Within dielectric-dependent PBE0, amorphous Ta0.9Si0.1O2.45 on 4H-SiC (remark: a learned potential made the glass) is found to have a theoretical gate dielectric bandgap of 5.788 eV.

orthorhombic Cu3Sn (001) deposited on cubic BeTe (100) was studied in r2SCAN+rVV10, where its smallest cross-interface atomic separation equals 2.20 Å and its potential step due to the interface dipole equals -0.65 eV.

the InGaP2 (110)/PtGe2 interface was studied in r²SCAN, where its interface energy per unit area equals 0.52 J m⁻².

Within r2SCAN with hybrid band edges, the a-Zr0.7P0.3O1.84N0.2–4H-SiC interface (remark: a learned potential made the glass; this method failed a lab check: barrier for electrons) is found to have a CBO (Zr0.7P0.3O1.84N0.2 minus 4H-SiC) of 1.14 eV.

R-3c Ga2O3(0001) on Fm-3m Au(111) was studied in r2SCAN+rVV10 (remark: this method missed its lab check), where its film material's bulk static relative permittivity normal to the interface equals 17.9 and its surface-normal component of the film material's bulk electronic dielectric tensor equals 3.95.

the AlGaN2 (0001)/Ti5Sn3 interface was studied in r²SCAN, where its interface energy per unit area equals -0.22 J m⁻².

In replacing Al or Ga at the interface of Al0.25Ga0.75As grown on GaAs(001) (1.56×10¹⁴ cm⁻²) was studied in r²SCAN, where its ΔE (substituting for Ga in bulk Al0.25Ga0.75As, relative to the main interface site) equals 0.00 eV and its ΔE (substituting for Al in bulk Al0.25Ga0.75As, relative to the main interface site) equals 0.04 eV.

Within r²SCAN, the crystalline Ru3Ir–a-Al2O3 interface, with 4.5 interfacial O atoms per nm² (remark: a learned potential made the glass; this method failed its lab check) is found to have a gate electrode EWF of 5.784 eV.

Within r2SCAN+rVV10, cubic HoRh (111) deposited on hexagonal Er (0001) is found to have a work per unit area to separate the interface into two free surfaces of 3.51 J m⁻², a smallest cross-interface atomic separation of 2.55 Å and a ΔΦ (HoRh relative to Er) of 0.60 eV.

Within dielectric-dependent PBE0, the a-P2Zr2O9–GaN interface (remark: a learned potential made the glass) is found to have a theoretical gate dielectric bandgap of 7.614 eV.

Within r²SCAN, crystalline W3YC4 on amorphous Al2O3 with 7 O/nm² between them (remark: a learned potential made the glass; this method failed its lab check) is found to have a gate electrode EWF of 4.164 eV.

Within r2SCAN+rVV10 with HSE06 band edges, a tetragonal CuAl2 (110) contact to cubic PtP2 (100) (remark: this method failed a lab check: a barrier's change between two metals on one substrate) is found to have an n-type Schottky barrier of 0.87 eV and a p-type Schottky barrier of 0.89 eV.

the a-Tb0.6Si0.4O1.7–GaN interface was studied in r2SCAN with hybrid band edges (remark: a learned potential made the glass; 4f levels left out), where its VBO (barrier for holes from GaN into Tb0.6Si0.4O1.7) equals 0.988 eV.

AlF3 (01−12) with a V (110) overlayer was studied in r2SCAN+rVV10, where its interfacial distance equals 1.42 Å.

Within r2SCAN+rVV10, Pm-3m CuAu3(111) on Fd-3m Si(111) is found to have a smallest cross-interface atomic separation of 2.38 Å.

Pm-3m YbHg(110) on P-4m2 AlInP2(100) [zincblende (110)] was studied in r2SCAN+rVV10 with HSE06 band edges (remark: this method failed a lab check: a barrier's change between two metals on one substrate), where its n-type Schottky barrier equals 1.00 eV and its p-type Schottky barrier equals 1.19 eV.

Within r2SCAN+rVV10, 1L-MoSi2N4 contacted by TiTe2 is found to have a work of separation without relaxation of 0.278 J m⁻², an interlayer distance of 3.543 Å, a work function Φ of the contact of 5.024 eV and a change in E_vac after adding the 2D layer of -0.162 eV.

Within r2SCAN+rVV10, β-silicon nitride-type Si3N4 (10−10) with an In (101) overlayer (remark: this method failed its lab check) is found to have a reversible work per unit area to separate the interface into two free surfaces of 1.36 J m⁻², an interfacial work of adhesion (bounded above by 2γ of the metal) of 1.03 J m⁻² and an equilibrium wetting angle θeq of 0 deg.

1L-SnS2/1L-MoTe2 was studied in HSE06 with r2SCAN's spin-orbit shift (remark: unreliable, as it has next to no gap), where its theoretical band gap of MoTe2 equals 1.367 eV and its theoretical band gap of SnS2 equals 2.457 eV.

Within r2SCAN+rVV10 with HSE06 band edges, tetragonal HgCdTe2 (100) [zincblende (110)] on top of trigonal CdAs2O6 (10-10) is found to have a ΔEv (HgCdTe2 relative to CdAs2O6) of 3.61 eV and a ΔEc (HgCdTe2 relative to CdAs2O6) of -0.17 eV.

Within r2SCAN+rVV10, Tl(0001) on PbF2(111) (fluorite structure) is found to have an interfacial distance of 2.80 Å.

Within r2SCAN+rVV10 with HSE06 band edges, I-42d CuAlTe2(110) on Fm-3m AgBr(100) is found to have a ΔEv (CuAlTe2 relative to AgBr) of 1.40 eV and a ΔEc (CuAlTe2 relative to AgBr) of 1.56 eV.

Within HSE06, cubic AlP (100) on top of tetragonal ZnSiAs2 (100), lattice match 3 (remark: not checked against measurements) is found to have a ΔEv (AlP relative to ZnSiAs2) of -0.94 eV and a ΔEc (AlP relative to ZnSiAs2) of -0.37 eV.

a cubic ScPt (110) contact to tetragonal Mg2NF (101) was studied in r2SCAN+rVV10 with HSE06 band edges (remark: this method failed a lab check: a barrier's change between two metals on one substrate), where its n-type Schottky barrier equals 1.66 eV and its p-type Schottky barrier equals 2.01 eV.

Within r2SCAN+rVV10, cubic TiC (100) deposited on orthorhombic BaCeO3 (010) (remark: this method failed a lab check: work of separation) is found to have a work per unit area to separate the interface into two free surfaces of 1.68 J m⁻².

Within r²SCAN, Sr3Mo on amorphous SiO2 (remark: a learned potential made the glass) is found to have a gate electrode EWF of 3.061 eV and a Φm,vac (separated metal slab) of 2.521 eV.

Within HSE06 + SOC, InAs/AlAs0.5Sb0.5 on In0.6875Ga0.3125As(110) is found to have a ΔEc (AlAs0.5Sb0.5 relative to InAs) of 1.048 eV, a ΔEv (InAs relative to AlAs0.5Sb0.5) of 0.154 eV, a theoretical band gap of InAs of 0.370 eV and a theoretical band gap of AlAs0.5Sb0.5 of 1.573 eV.

Within r2SCAN+rVV10 with HSE06 band edges, a cubic YZn (100) contact to tetragonal K2HgO2 (001) (remark: this method failed a lab check: a barrier's change between two metals on one substrate) is found to have an n-type Schottky barrier of 0.89 eV and a p-type Schottky barrier of 2.40 eV.

Within r2SCAN with HSE06 band edges, the InGaP2 (110)/TiIr3 interface (remark: this method failed its lab check) is found to have an n-type Schottky barrier of 0.64 eV and a p-type Schottky barrier of 1.10 eV.

orthorhombic CaPtO3 (010) deposited on rhombohedral MoS2 (0001) was studied in r2SCAN+rVV10, where its work per unit area to separate the interface into two free surfaces equals 0.71 J m⁻², its smallest cross-interface atomic separation equals 2.81 Å and its potential step due to the interface dipole equals -2.88 eV.

Within r2SCAN+rVV10 with HSE06 band edges, a tetragonal NbRu (111) contact to tetragonal TmOI (001) (remark: this method failed a lab check: a barrier's change between two metals on one substrate; 4f levels left out) is found to have an n-type Schottky barrier of 0.90 eV and a p-type Schottky barrier of 3.12 eV.

cubic TmTl (100) deposited on cubic ErAs (100) was studied in r2SCAN+rVV10, where its work per unit area to separate the interface into two free surfaces equals 1.97 J m⁻², its smallest cross-interface atomic separation equals 2.75 Å and its ΔΦ (TmTl relative to ErAs) equals -0.60 eV.